{"formula": "thallium gallium aluminum nitride (TlGa3Al2N6)", "sg": "#156", "xc": "HISS", "calculated E_g [eV]": 1.84}
{"formula": "lead oxide (PbO)", "sg": "#62", "case": "at 3 GPa", "xc": "rVV10", "softest optical mode frequency at q = 0 (negative if unstable) [cm-1]": 11.33}